harmonic transition-state theory on r²SCAN+rVV10//rev-vdW-DF2 gives the reaction Hf(cyclo[CCHCHCHCH])Cl3* → HfCl3* + cyclo[CCHCHCHCH]* on Si-terminated HfSi(210) (axes b < c < a) (remark: the same calculation in rev-vdW-DF2 missed its lab check on barriers; the saddle has no imaginary mode on a rigid slab) a log10 of the reverse rate coefficient in s⁻¹ per surface site at 300 °C, for unit coverages of the reacting species of 8.0.

hybrid DFT (HSE06) predicts that a complex of a Si dopant on an Al site and the N vacancy in w-aluminum nitride (overall spin moment 1 μB when the defect charge is -1, 0 μB when it is -2, metastable arrangement when it is -2) (remark: one charge is never the lowest (negative U); such values missed their lab check) has a lattice relaxation energy in charge state -1, starting from the relaxed structure of charge state -2 of 0.73 eV, a Huang–Rhys factor S for relaxation in charge state -1 from the geometry of charge state -2 of 12, an effective phonon energy ħΩ in charge state -1, along the -1/-2 configuration coordinate of 53 meV, a lattice relaxation energy in charge state -2, starting from the relaxed structure of charge state -1 of 0.69 eV, a Huang–Rhys factor S for relaxation in charge state -2 from the geometry of charge state -1 of 11 and an effective phonon energy ħΩ in charge state -2, along the -1/-2 configuration coordinate of 53 meV.